Simulation summary

Within LDA, SiSbCl (P3m1, trigonal) (remark: doubtful) is found to have a D(E) averaged from about 0.2 eV below to about 0.2 eV above EF of 0.249 states/eV per atom.